Simulation summary

formula  space group  case  theory  hole mass (harmonic mean over directions) [m_e]  energy relative to the unstrained cell [meV/atom]  mean in-plane stress, positive in tension [GPa]
Cd3S2Te  Cm, #8  (001) biaxial strain, ε = +1.5%  DFT (PBEsol)  0.202  2.970  1.284